Computed values

HSE predicts that an ordered BeSn0.5Si0.5P2(101) slab (No. 82) (terminated by P over Be and P, from the bulk band edges) has an ionization potential (IP) of 5.57 eV.